Computed values

r2SCAN meta-GGA predicts that SrZnOTe in P6_3mc, No. 186 has a m* (hole polaron) of 0.99 mₑ.
HSE06 + spin-orbit coupling predicts that the junction between In0.25Al0.5625Ga0.1875N and AlGaN (43.75% Al) (substrate: GaN(0001)) (remark: this method failed a lab check: barrier for holes) has a VBO (first layer relative to the second layer) of 0.138 eV.
r2SCAN + spin-orbit coupling predicts that NiPd3 in Pnnm, No. 58 has an anisotropy constant K of 0.43 MJ/m³, an E_MCA of 0.15 meV per magnetic atom, a magnetocrystalline anisotropy field μ₀H_A of 2.6 T, a dimensionless magnetic hardness (κ) of 1.78 and a theoretical maximum energy product of 34 kJ/m³.
r2SCAN meta-GGA predicts that gold-197 Mössbauer spectra of BaAuGa3 in I4mm, No. 107 has a quadrupolar splitting for Au of -0.55 mm/s, a gold electric field gradient (Vzz) of -5.18 ×10²¹ V/m² and an asymmetry parameter of the electric field gradient at Au of 0.00.
r2SCAN meta-GGA predicts that ScAuSi in P-62m has a modulus of the gold nuclear quadrupole coupling e²Qq/h of 130 MHz and a highest zero-field quadrupole resonance frequency of the Au nuclei of 73.2 MHz.
HSE06 hybrid DFT predicts that CeCoF6 in R-3m, No. 166 has a maximum absolute site-projected moment within Co spheres of 2.65 μB.
r2SCAN + spin-orbit coupling predicts that Ti4VFe3 in P4/mmm, No. 123 has an anisotropy constant K of 0.030 MJ/m³ and an E_MCA of 0.020 meV per magnetic atom.
r2SCAN+U+rVV10 gives Cs2Cu3PuCl12 in C2/m, No. 12 a n(Cs 5p) per atom summed over filled states of 6.0, a centroid of the occupied Cs 5p PDOS (E_VBM = 0) of -6.85 eV, a n(Cu 3d) per atom summed over filled states of 9.4, a centroid of the occupied Cu 3d PDOS (E_VBM = 0) of -3.43 eV, a n(Pu 6d) per atom summed over filled states of 2.2 and a n(Pu 5f) per atom summed over filled states of 4.9.
r2SCAN meta-GGA gives Sr3ZnPtO6 in R-3c, No. 167 an average linear thermal expansion coefficient at 100 K of 8.3 10⁻⁶/K, an average linear thermal expansion coefficient at 200 K of 12.2 10⁻⁶/K, an average linear thermal expansion coefficient at room temperature of 13.6 10⁻⁶/K, an average linear thermal expansion coefficient at 400 K of 14.3 10⁻⁶/K, an average linear thermal expansion coefficient at 500 K of 14.7 10⁻⁶/K and an average linear thermal expansion coefficient at 700 K of 15.0 10⁻⁶/K.
r2SCAN meta-GGA predicts that gold-197 Mössbauer spectra of Y2AuAl2 in C2/m, No. 12 has a quadrupolar splitting for Au of 1.93 mm/s, a gold electric field gradient (Vzz) of 18.2 ×10²¹ V/m² and an asymmetry parameter of the electric field gradient at Au of 0.10.
r2SCAN meta-GGA predicts that CaIr2O6 in P-31m has an iridium electric field gradient (Vzz) of 6.53 ×10²¹ V/m² and an asymmetry parameter of the electric field gradient at Ir of 0.48.
r2SCAN+U shifted to the HSE06 gap gives CuCoPu2O8 in Cmmm, No. 65 an α_direct at λ = 589 nm of 38 per μm.